Calculated properties

## Si2N2O [Cmc21], interstitial H, in the lowest form on its migration path
r2SCAN meta-GGA results
remark: a rival form or path lies close; not checked against measurements
lowest principal elastic dipole moment at charge -1 and E_F = E_v (positive sign: defect expands the lattice): 0.6 eV
intermediate principal value of the force dipole tensor (elastic dipole, positive for dilation of the crystal) in the -1 charge state, E_F at the valence band top: 4.7 eV
largest principal value of the elastic dipole tensor in charge state -1 with the Fermi level at the VBM (positive for lattice expansion): 11.7 eV

## polar o-ZrO2 with 3.12% of the cations replaced by Ca and 1.56% of the O sites left vacant as compensation, (001) layer under equibiaxial strain of -3%, one Zr31CaO63 special quasi-random cell, domain-wall-free switching through Pbcm with oxygen displaced across the cation layers
HSE06 on r2SCAN+rVV10 geometries results
remark: not checked against measurements
switching barrier E_b: 126.7 meV per formula unit

## quartz (silicon dioxide) [P3221, trigonal], complex of interstitial F and interstitial H, total magnetization (μB): 1 for q = +1, 0 for q = 0, metastable minimum for q = +1
HISS results
remark: this method missed its lab check
ε(+/0) − E_v: 0.34 eV
E_c − ε(+/0): 8.63 eV

## rhombohedral bismuth(III) telluride, interstitial C, Δμ_i = 0 for all elements, relative to the elemental phases
HSE06 hybrid DFT results
remark: a lower state may be missing; not checked against measurements
formation energy (E_F = E_g/2): 4.55 eV
favored charge state for the Fermi level at the gap center: -2 e
E_form at the VBM (q = +4): 3.60 eV
E_form at the VBM (q = +3): 3.79 eV
E_form at the VBM (q = +2): 4.02 eV
E_form at the VBM (q = -2): 5.38 eV

## amorphous In-Ga-Zn oxide (In:Ga:Zn = 4:1:1), O atom (bonded to 3 In and 1 Zn; 3.13 Å from the defect) at interstitial H (charge -1; as a hydroxyl; nearest metals In at 2.3 Å, Zn at 2.4 Å, In at 2.6 Å, In at 2.7 Å and In at 3.4 Å)
HSE06 on r2SCAN geometries results
remark: such values missed their lab check; a learned potential made the glass; it may ionize in a larger cell; metals trap two of the electrons, and in HSE06 such forms are almost never as stable as charge +1; includes a lasting rearrangement of the glass
C_Q (e²qQ/h) of ¹⁷O: 3.59 MHz

## SiH2I2 on Co/Si-terminated CoSi(100)
rev-vdW-DF2 results
remark: this method missed its lab check; an adsorbate has partly split; some starts fell apart, so it may be short-lived
adsorption energy E_ads (negative = bound): -2.50 eV
energy of formation from HI(g), SiH4(g) and H2(g): -3.83 eV

## clean (110) face of GaP, reaction Bi (adatom) + P (top layer) → Bi (top layer) + P (adatom) (an adatom's exchange into the top layer), 1.25 nm² surface cell
HSE06-D3(BJ)//r2SCAN+rVV10 results
remark: not checked against measurements
energy change of the reaction: 1.14 eV
best-site reaction energy to the product, among the sites sampled: 1.04 eV

## reaction Al(EtCp)I2* → Al(EtCp)I* + I* on Al/Co-terminated CoAl(110)
optB88-vdW//rev-vdW-DF2 results
remark: the same calculation in rev-vdW-DF2 missed its lab check; the barrier may be far too high, as the path may not begin at the reactant's lowest pose
apparent activation barrier, referenced to the gas-phase reactant: -3.22 eV

## CrB-type calcium monosilicide [Cmcm, orthorhombic]
r2SCAN meta-GGA results
remark: not checked against measurements
open-sheet share of the Fermi surface area: 55 %
contribution of closed electron sheets to the total Fermi surface area: 45 %

## NbNi3 [Pmmn, orthorhombic], r2SCAN cell and atomic positions, with b > c > a
DFT (PBEsol) results
G/A (ballistic) across (001): 0.377 ×10¹⁵ S/m²
G/A (ballistic) across (100): 0.620 ×10¹⁵ S/m²
G/A (ballistic) across (010): 0.671 ×10¹⁵ S/m²
G/A (ballistic) across (110): 0.616 ×10¹⁵ S/m²
G/A (ballistic) across (101): 0.550 ×10¹⁵ S/m²
G/A (ballistic) across (011): 0.547 ×10¹⁵ S/m²

## Ag [Fm-3m], free-standing 0.46 nm diameter [100] nanowire, 4 atoms per repeat, 300 K, current along the wire
PBEsol on rescaled r2SCAN geometries results
remark: not checked against measurements
Sharvin conductance at a Fermi-level offset of -0.2 eV: 2.97 G₀
Sharvin conductance at a Fermi-level offset of -0.1 eV: 3.00 G₀
Sharvin conductance at a Fermi-level offset of +0.1 eV: 3.00 G₀
Sharvin conductance at a Fermi-level offset of +0.2 eV: 3.04 G₀

## ZrO2:La,Gd (P21/c monoclinic), La on 6.25% and Gd on 6.25% of cation sites, compensating vacancies on 3.12% of O sites, stress-free, Zr28La2Gd2O62 SQS supercell, one configuration
r2SCAN+rVV10 results
β angle: 97.7 degrees
cell volume normalized per cation site: 35.94 Å^3